Calculated properties

With LDA, we obtain for an AgSb3(10-10) slab (R-3m) (12.1 Å film) a WF of 4.4 eV.

With HSE06, we obtain for a Hf2TiRh3(101) slab (P4/mmm) (8.8 Å film) a WF of 4.0 eV.

With r²SCAN, we obtain for a NbIr8(110) slab (I4/mmm) (17.4 Å film) a WF of 5.2 eV.

With r²SCAN, we obtain for a (110) film of AuAg8 (about 12 Å thick ({100} on the underlying cubic axes), with Cd for the outermost Ag) a WF of 4.1 eV.

With r2SCAN+D3(BJ)-ATM, we obtain for a CuZn3Ga(100) slab (Cmcm) (4.3 Å film) a WF of 4.6 eV.

Calculations on the (001) surface of La2IrRhB2N2 (P-4m2) (22.5 Å film) with PBEsol yield a WF of 2.1 eV.

With PBEsol, we obtain for a Pd5CuIn4(110) slab (P4/mmm) (4.5 Å film) a WF of 4.6 eV.

Calculations on a Pt3Cu2In(010) slab (Cmmm) (12.1 Å film) with HSE06 yield a WF of 4.7 eV.

Calculations on a HfRhCuAl(110) slab (F-43m) (8.8 Å film) with PBEsol yield a WF of 4.1 eV.

With r2SCAN+SOC, we obtain for the (101) surface of CaY4Pt5 (P4/mmm) (13.5 Å film) a WF of 3.7 eV.

With vdW-DF2, we obtain for a NbWSi2C4(11-20) slab (P3m1) (7.8 Å film) a WF of 4.6 eV.

Calculations on a Li2ZnSi(110) slab (F-43m) (8.5 Å film) with PBEsol+D3(BJ) yield a WF of 3.2 eV.

With HSE06, we obtain for a (100)-oriented film of MgLaIrGe2 (about 12 Å thick) a WF of 3.6 eV.

Calculations on the (001) surface of Y2HfP3 (I4/mmm) (16.3 Å film) with HSE06 yield a WF of 2.9 eV.

With PBEsol, we obtain for a (001)-oriented film of CaPdIn2 (about 8 Å thick, with Al for the outermost In) a WF of 4.0 eV.

Calculations on a Ti2Ru4PtAl3(11-20) slab (R3m) (4.3 Å film) with PBEsol yield a WF of 4.8 eV.